{"formula": "Be2Hg2STe3", "sg": "Pmm2", "case": "-2% biaxial strain in the (001) plane", "xc": "HSE06 hybrid DFT", "calculated band gap [eV]": 0.87}